Calculated properties

When a free-standing (101) film of 8 cation layers cut from polar orthorhombic (Pca21) Hf0.5Zr0.5O2 (polar axis c, Hf and Zr in alternate planes, with 1 H2O taken up on each face per 37 Å² cell) is calculated with one-shot HSE06 on r²SCAN+rVV10 orbitals and geometries (remark: not checked against measurements; includes the effect of the field from its faces' net charge; it may have no barrier to the lower form; only metastable), the excess energy per surface area (mean of both faces, relative to the crystal and free H2O at 0 K) is 0.828 J/m² and the energy relative to the bulk monoclinic (P21/c) phase and free H2O at 0 K is 304.0 meV per cation.
When the Al(CH2CHCH2)(C2H5)* fragmentation step giving Al(C2H5)* + CH2CHCH2* on a CoAl(110) slab with an Al/Co mixed termination is calculated with RPBE//rev-vdW-DF2 (remark: this method puts whole depositions too far uphill), the reaction energy (each species adsorbed separately) is -0.33 eV.
When the initial uptake of (cyclopentadienyl)tris(dimethylamido)hafnium after the inhibitor pyrrole (100 Pa; a full layer wherever it stays) on bare W(110) versus amorphous SiO2 with 4.1 OH per nm² (precursor at 10 Pa) is calculated with transition-state theory on optB88-vdW//r²SCAN+rVV10 (no better than guessing on published processes) (remark: r2SCAN+rVV10 missed its lab check on sticking probabilities; first steps on ideal surfaces, not a film's selectivity; one patch of a glass that a learned potential made; the slab has a lower form; this approach missed its lab check on selectivity; uptake on SiO2 is rough; uptake on W(110) is rough), the log10 of the uptake rate on W(110) over that on SiO2 (150 °C) is -12.5, the log10 of the uptake rate on W(110) over that on SiO2 (250 °C) is -12.2 and the log10 of the uptake rate on W(110) over that on SiO2 (350 °C) is -12.0.
We ran rev-vdW-DF2 on the band of the torsion of NH2 bonded to Al (mixed with the rock of NH2 bonded to Al; wag of NH2 bonded to Al; one mode per cell) on AlN(10-10) surface with each top-layer Al capped by one NH2 and each top-layer N by one H (A_cell = 0.9 nm²) (remark: not checked against measurements) and found that its infrared intensity (per cell, field normal to the surface) is 14 km/mol.
We ran ωB97X-D3(BJ) on the gas-phase oxidative addition Rh(C2H4)Cp + NH3 → RhH(C2H4)(NH2)Cp and found that its reaction entropy at 298 K and 1 bar is -151.5 J/(mol K) and its zero-point contribution to the reaction enthalpy is 5.6 kJ/mol.
When an O atom (bonded to 2 In, 1 Ga and 1 Zn; 2.91 Å from the defect) at an O vacancy (charge 0; the missing O was bonded to 3 In and 1 Ga; nearest metals In at 1.6 Å, In at 2.2 Å, In at 2.5 Å, Ga at 2.6 Å and Zn at 3.4 Å) in amorphous InGaZnO4 of low density (4.75 g/cm³) is calculated with HSE06 on r²SCAN geometries (remark: such values missed their lab check; a learned potential made the glass), the quadrupole coupling C_Q of ¹⁷O is 1.07 MHz.
We ran PBEsol ΔSCF on r²SCAN+rVV10 geometries on a C atom (in C8H24N4Ta; bonded to 3 H and N; one of 8 alike) of reacted Ta(NMe2)5 (split into C8H24N4Ta (on Al and Ru), C2H5N (on Al and Ru) and H (on Ru)) on bare RuAl(110) (coverage 1.00 per nm²) (remark: not checked against measurements; other products may be lower) and found that its core-level C 1s binding-energy shift (relative to C bonded to 3 H and N in gaseous Ta(NMe2)5, after adding the adsorbate-free surface's work function) is -0.40 eV.
When the reaction Ru(CH3C(CH)C(CH2)CH3)(CO)3* → Ru(CO)3* + CH3C(CH)C(CH2)CH3* on Ru/Si-terminated CsCl-type RuSi(110) is calculated with r²SCAN+rVV10//rev-vdW-DF2 (remark: this method puts whole depositions too far uphill), the reaction energy (each species adsorbed separately) is -0.37 eV.
When the reaction O-H* + Ti(NMe2)4 → O-Ti(NMe2)3* + HNMe2 (Ti(NMe2)4 = tetrakis(dimethylamido)titanium) at a full inhibitor layer of butanethiol (bound by BuSH + OH* → C4H9S* + H2O; 2.7 per nm²) on amorphous TiO2 with 4.1 OH per nm² (1.46 nm² cell) is calculated with HSE06-D3(BJ)//r²SCAN+rVV10 (remark: not checked against measurements; a surface atom is drawn up, over an unknown barrier; one patch of a glass that a learned potential made), the reaction energy (from the separated reactants to the adsorbed products) is -1.42 eV.
We ran RPBE//rev-vdW-DF2 on Mo(C2H5)Cl3(a) → Mo(C2H4)Cl3(a) + H(a) on the Mo(110) facet (remark: this method puts whole depositions too far uphill; a bond is so stretched that an adsorbate may be little more than its pieces) and found that its reaction energy (each species adsorbed separately) is -0.49 eV.
We ran r2SCAN on an O atom (bonded to 2 In and 1 Zn; 3.76 Å from the defect) at interstitial H (charge -1; as a hydroxyl; nearest metals Ga at 2.3 Å, Zn at 2.5 Å, In at 2.7 Å, In at 2.8 Å and Zn at 2.8 Å) in amorphous 2:1:1 indium-gallium-zinc oxide (remark: such values missed their lab check; a learned potential made the glass; it may ionize in a larger cell; metals trap two of the electrons, and in HSE06 such forms are almost never as stable as charge +1; includes a lasting rearrangement of the glass) and found that its quadrupole coupling C_Q of ¹⁷O is 5.50 MHz and its field-gradient asymmetry η is 0.83.
We ran RPBE + defect scattering theory on off-center Cl on Zr's site in Zr4Al3 (space group P6/mmm) (the 2e Zr site) (remark: not checked against measurements) and found that its residual resistivity in the dilute limit (averaged over directions) is 30.5 μΩ cm per at.%.